Calculated properties

When BClBrI [P2$_{1}$/m, No. 11] is calculated with rev-vdW-DF2, the orientationally averaged effective hole mass (harmonic average) is 2.337 m₀.

We ran DFT-r2SCAN on InAl$_{4}$BAs$_{6}$ [Cm, No. 8] and found that its orientationally averaged effective hole mass (harmonic average) is 0.212 m₀ and its optical transition energy (median) is 4.636 eV.

We ran DFT-r2SCAN on HfPt$_{2}$Se$_{6}$ [C2/m, No. 12] and found that its orientationally averaged effective hole mass (harmonic average) is 0.688 m₀.

When ZrS$_{2}$ (zirconium disulphide) [P6$_{3}$mc, No. 186] (+1% biaxial strain parallel to (0001)) is calculated with rev-vdW-DF2, the orientationally averaged effective hole mass (harmonic average) is 0.798 m₀, the E$_{strained}$ − E$_{unstrained}$ is 2.015 meV atom⁻¹ and the mean in-plane stress σ$_{∥}$ (positive = tensile) is 1.495 GPa.